Calculated properties

Si2N2O (Cmc21), sinoite structure, axes c < b < a, in tension along [010], other stresses relaxed by r²SCAN → E (small strain) 228 GPa
Mo3Si (Pm-3n), structure type Cr3Si, tensile axis ∥ [110], other σ_ij = 0 by r²SCAN → E (small strain) 334 GPa
GaS (P63/mmc), β-GaS type, [0001] tension, other stress components relaxed by r2SCAN+rVV10 → E (small strain) 42 GPa
CuZn (Pm-3m), stretched along [111], otherwise unconstrained by r²SCAN → E (small strain) 263 GPa
CdSe (P63mc), B4 structure, tensile axis ∥ [0001], uniaxial stress state by r²SCAN → E (small strain) 58 GPa
Al3Sc (Pm-3m), L1_2 structure, uniaxial tension along [221], all other stress components relaxed by r²SCAN → E (small strain) 199 GPa
KTaO3 (Pm-3m), cubic perovskite, uniaxial tension along [110], lateral stresses relaxed by r²SCAN → E (small strain) 304 GPa
SiC (P63mc), 6H polytype, in tension along [0001], other stresses relaxed by r²SCAN → E (small strain) 570 GPa